First-principles data

Compound	Space group	Theory	Remark	Largest atomic moment [μB]	Magnetisation [T]	Size of the spin polarisation at Fermi level [%]	Lead of parallel spins over the best other order [meV per magnetic atom]
Y2TaTe5	P63/mmc	r2SCAN+rVV10	the magnetic order is undecided	0.78	0.05	97	0.0
ScZrMn3Ga	P63mc	DFT-r2SCAN	-	3.44	0.00	0.00	-8